Simulation summary

With PBEsol, we obtain for WMg3N4 in Pmn21, #31 a net magnetization of 0.00 μB/atom. With r²SCAN+U+rVV10, we obtain for Cs3Co2Cl7O4 in Cmm2, #35 a largest local moment of 2.66 μB, a μ_0M_s of 0.00 T and an energy of the lowest non-ferromagnetic order relative to the ferromagnetic state of -5.6 meV per magnetic atom. Calculations on Hf2UMgN4 in I4/mmm, #139 with r2SCAN yield a rigidity modulus of 130 GPa and an elastic modulus of 325 GPa. Calculations on Au3Mn4Y in P4/nmm, #129 with r2SCAN yield a cell volume per atom of 17.9 A^3/atom. Calculations on Sn2NiLa in Cmcm, #63 with r2SCAN yield a cell volume per atom of 23.6 A^3/atom. With r²SCAN+U+rVV10, we obtain for TcVCl6 in P-31m, #162 a density of 3.00 g/cm^3. Calculations on YTeI in Pmmn, #59 with r²SCAN+D4 yield a cell volume per atom of 38.8 A^3/atom. With PBE, we obtain for beryllium diboride in R-3m, #166 a net magnetization of 0.00 μB/atom. With r²SCAN+rVV10, we obtain for Sr3P2S8 in R-3m, #166 a density of 3.21 g/cm^3, a formation energy ΔEcp relative to the most competing phases of 82 meV per atom and a cohesive energy Ec of 4.24 eV per atom. With rev-vdW-DF2, we obtain for InBiTe3 in P3m1, #156 a net magnetization of 0.00 μB/atom. With HSE06, we obtain for YLuO2I2 in P4mm, #99 a computed smallest direct band-gap energy Eg,dir of 4.59 eV. Calculations on Ir4YB4 in P42/nmc, #137 with r2SCAN yield a formation energy of -0.55 eV per atom.